compound  space group  case  theory  remark  result  lab value
VAu3  P4/nmm  (001)-oriented surface, 13.3 Å thick film  DFT (r2SCAN)  -  surface energy σ 1.18 J/m^2  -
MoAs2  Cmc2_1  neutral Mo vacancy defect (Vac_Mo), calculated in a cell of 36 atoms  DFT-PBEsol  -  near-Fermi-level density of states (DOS, window half-width ≈ 0.4 eV) 0.316 states/eV per atom  -
BaHfSe3  P-1  -  DFT (r2SCAN)  -  computed direct gap E_g,dir 0.470 eV  -
TiTaW2  F-43m  (110) surface, 6.7 Å film  hybrid DFT (HSE06)  -  near-Fermi-level density of states (DOS, window half-width ≈ 0.2 eV) 0.995 states/eV per atom  -
Ti2NbGe6  C222  (001) surface, 20.2 Å film  PET-OMAD-S (machine-learned potential)  -  surface energy σ 1.56 J/m^2  -
Al4As3Sb  P3m1  neutral interstitial Li (Li_i), pure-element reservoirs, 64-atom supercell  DFT (r2SCAN)  -  energy of formation 0.63 eV  -
MnFe2Ni3  Amm2  (010)-oriented surface, 5.2 Å thick film  HISS  doubtful: it includes the strain energy of another functional's geometry  surface energy σ 1.23 J/m^2  -
Hf2ZrFe4Ge4  C2/m  neutral Hf-on-Ge antisite defect (Hf_Ge) (6-fold site), calculated in a cell of 33 atoms  DFT (r2SCAN)  doubtful: the cells may differ in a second way, such as a distortion that only some of them made, so their differences needn't come from the stated change  maximum displacement of a host atom from its unrelaxed position 0.318 Å  -
Ca3Pd2Ag7  C2/m  neutral H interstitial, 36-atom cell, from the pure elements  MACE-MPA-0 (machine-learned potential)  doubtful  energy of formation -0.20 eV  -
RbAuZnS2  Cmme  neutral Rb vacancy defect (Vac_Rb), calculated in a cell of 30 atoms  DFT (r2SCAN)  -  computed widest band gap in the vicinity of the Fermi level 2.487 eV; computed energy separation between the highest filled and lowest empty states 0.000 eV  -
Ir4As4TeSe3  R3  -  HLE16  -  average high-frequency dielectric constant 19.95; onset energy of strong light absorption (abs. coeff. 10/μm) 1.563 eV; 589 nm reflectivity 54.23 %; real part of the complex refractive index at 589 nm 5.506; imaginary refractive index (589 nm) 2.406; real part of the complex refractive index at 193 nm 1.625  -
Li5CuSb2S8  P1  -  DFT-PBEsol  -  hole eff. mass (directional harmonic avg.) 1.241 m₀; enthalpy of mixing ΔH_mix from the Pmn21 end members Cu3SbS4 and Li3SbS4 1.266 meV per atom  -
Fe4Pt2Pd2Ni  -  (100) surface slab, around 11 Å in thickness, indices relative to the ordered structure's axes, outermost Pd exchanged for Mn  DFT-PBEsol  -  mean NN distance 2.505 Å; height difference Δz between the highest and lowest atoms 9.460 Å; distance from a substituted site to the nearest host atom in the film 2.571 Å  -
LuAlB2O6  R-3  Al-site Sn (Sn_Al), 1 out of 4  r2SCAN+D3(BJ)  -  net spin magnetization integrated over the cell 1 Bohr magnetons; max. atomic spin moment m_s 0.273 Bohr magnetons  -
Y3Co7Si2  C2/m  Si-site Ga (Ga_Si), 1 out of 6  DFT-PBEsol  doubtful: it relaxed to a cell whose proportions differ from the given one's by over 8%  near-Fermi-level density of states (DOS, window half-width ≈ 0.4 eV) 1.043 states/eV per atom; degree of spin polarisation around E_F -22.66 %; net spin magnetization integrated over the cell 7.567 Bohr magnetons; max. atomic spin moment m_s 1.144 Bohr magnetons  -
rock-salt GaTe  Fm-3m  Se substituting for Te, 1 in 16  DFT (r2SCAN)  -  near-Fermi-level density of states (DOS, window half-width ≈ 0.4 eV) 0.370 states/eV per atom  -
Y5S7  C2/m  neutral Y vacancy (site 3 of 3), 36-atom cell  DFT-PBEsol  -  near-Fermi-level density of states (DOS, window half-width ≈ 0.4 eV) 0.018 states/eV per atom  -
La2Fe2O3S2  I4/mmm  (100)-oriented surface, 3.9 Å thick film  DFT (r2SCAN)  -  ionization energy 4.60 eV  -
Ge7SSe2Te4  Cm  neutral Ge-on-Te antisite defect (Ge_Te) (site 4 of 4), calculated in a cell of 42 atoms  DFT (r2SCAN)  doubtful: the k-points may have missed a band edge, or a crossing of bands  computed energy separation between the highest filled and lowest empty states 0.091 eV  -
ZrMoO5  C2/c  -  DFT-PBEsol  doubtful: it relaxed to a cell whose proportions differ from the given one's by over 8%  formation energy from the elements -2.55 eV atom⁻¹  -
In3GaAl4P8  P3m1  neutral P vacancy defect (Vac_P) (site 8 of 8), pure-element reservoirs, 48-atom supercell  hybrid DFT (HSE06)  doubtful: it includes the strain energy of another functional's geometry  energy of formation 4.72 eV  -
RhNi3  -  (100) surface slab, film thickness ca. 8 Å, {0001} surface in the underlying hexagonal setting, Pd substitution at the outermost Ni positions  DFT (r2SCAN)  -  net spin moment 0.66 μB per atom  -
WSi  -  (101) film, about 11 Å thick, with Al for the outermost Si  DFT (r2SCAN)  -  workfunction 4.65 eV  -
Sc2Ge2Se5  Cm  neutral Se vacancy defect (Vac_Se) (site 1 of 5), calculated in a cell of 36 atoms  hybrid DFT (HSE06)  -  computed energy separation between the highest filled and lowest empty states 0.606 eV  -
Zr2TiSnTe8  P2/m  ultrathin sheet, 2-layer stack  HISS  -  near-Fermi-level density of states (DOS, window half-width ≈ 0.2 eV) 0.193 states/eV per atom  -
SrCa2Ga9  R-3m  -  DFT-PBEsol  -  formation energy from the elements -0.38 eV atom⁻¹  -
La2CoPdC  P4/mmm  Pd-site Ag (Ag_Pd), 1 out of 6  DFT (LDA)  -  near-Fermi-level density of states (DOS, window half-width ≈ 0.4 eV) 0.582 states/eV per atom  -
orthorhombic perovskite KMnF3  Pnma  F-site O (O_F) (3-fold site), x_O = 8.33%  r2SCAN+rVV10  not the ground state  net spin magnetization integrated over the cell 19 Bohr magnetons; max. atomic spin moment m_s 4.356 Bohr magnetons  -
TlCrO2Cl2  Pmm2  ultrathin sheet, 2-layer stack  rVV10  doubtful  workfunction 6.30 eV  -
kotulskite (PdTe)  P63/mmc  -  DFT-PBEsol  -  formation energy from the elements -0.38 eV atom⁻¹  formation enthalpy -9 kcal/mol (298 K)
Cu3N  Pm-3m  Na substituting for Cu, 1 in 24  DFT-PBEsol  -  substitutional energy -0.16 eV  -
Y3Zn  P4/mmm  neutral interstitial O (O_i), calculated in a cell of 32 atoms  DFT (r2SCAN)  -  maximum displacement of a host atom from its unrelaxed position 0.219 Å  -